GaS in Pnnm by HSE06 => net moment 0.00 μB/atom